KNpTaO6 (Imma, orthorhombic) by r2SCAN -> volume 17.0 Å³ per atom
PbSn4S8 (R-3m, rhombohedral) by r2SCAN+rVV10 -> volume 26.6 Å³ per atom